DFT results

Q: What does ωB97M-V//ωB97X-D3(BJ) give for cleavage of the SiH$_3$–SH bond in gas-phase SiH$_3$(SH) (remark: not checked against measurements)?
A: The bond dissociation energy D_0 is 3.77 eV.

Q: What does ωB97M-V//ωB97X-D3(BJ) give for the gas-phase dissociation MoCl2(NCMe)2 → MoCl(NCMe)2 + Cl (NCMe: acetonitrile) (remark: not checked against measurements)?
A: The bond dissociation energy D_0 is 4.64 eV.

Q: What does B2GP-PLYP-D3(BJ)//ωB97X-D3(BJ) give for the gas-phase dissociation GaCl(NEt2) → Ga(NEt2) + Cl (remark: not checked against measurements)?
A: The bond dissociation energy D_0 is 2.47 eV.

Q: What does ωB97M-V//ωB97X-D3(BJ) give for gas-phase SiOF$_2$ fragmenting into SiOF and atomic fluorine (remark: not checked against measurements)?
A: The bond dissociation energy D_0 is 6.16 eV.

Q: What does B2GP-PLYP-D3(BJ)//ωB97X-D3(BJ) give for cleavage of the BCl$_2$–AsH$_3$ bond in gas-phase BCl$_2$(AsH$_3$) (remark: not checked against measurements)?
A: The bond dissociation energy D_0 is 0.43 eV.

Q: What does B2GP-PLYP-D3(BJ)//ωB97X-D3(BJ) give for the gas-phase dissociation Fe(C2Me2)(CO)3 → Fe(CO)3 + MeC≡CMe (C2Me2: 2-butyne) (remark: not checked against measurements; the double hybrid and the other functionals disagree; spin-contaminated)?
A: The bond dissociation energy D_0 is 2.92 eV.

Q: What does PBE0-D3(BJ)//ωB97X-D3(BJ) give for gas-phase TaCl$_4$(OAc) fragmenting into TaCl$_3$(OAc) and atomic chlorine (remark: not checked against measurements)?
A: The bond dissociation energy D_0 is 3.85 eV.

Task: estimate the CCSD(T)//ωB97X-D3(BJ) result for cleavage of the InCl$_2$–H$_2$O bond in gas-phase InCl$_2$(OH$_2$) (remark: not checked against measurements).
Answer: bond dissociation energy D_0 0.61 eV